DFT results

When the surface reaction RuO4_ads → RuO3_ads + O_ads on Ru(0001) with 7.9 × 10¹⁴ cm⁻² of preadsorbed NH (supercell area of 1.02 nm²) is calculated with harmonic transition-state theory on optB88-vdW//rev-vdW-DF2 (remark: the same calculation in rev-vdW-DF2 missed its lab check on clean surfaces' barriers; the layer rearranges into a higher form than its reference, and a lower one may exist; an adsorbed state may be short-lived; may be too fast, as any rise to the separated fragments isn't counted), the base-10 logarithm of the forward reaction rate constant in s⁻¹ at 200 °C is 13.0, the base-10 logarithm of the forward reaction rate constant in s⁻¹ at 300 °C is 13.1 and the base-10 logarithm of the forward reaction rate constant in s⁻¹ at 400 °C is 13.1. We ran harmonic transition-state theory on r²SCAN+rVV10//rev-vdW-DF2 on the reaction MoCp2Cl2* + B* → MoCp2Cl* + BCl* on Mo(110) (remark: the same calculation in rev-vdW-DF2 missed its lab check on barriers; the barrier may be far too high, as the path may not begin at the reactant's lowest pose) and found that its log10 k_fwd (s⁻¹ per site, unit coverages) at 200 °C is -5.9, its log10 k_fwd (s⁻¹ per site, unit coverages) at 300 °C is -2.6, its log10 k_fwd (s⁻¹ per site, unit coverages) at 400 °C is -0.2 and its log10 of the reverse rate constant in s⁻¹ at 300 °C, per site at unit coverages is -25.9.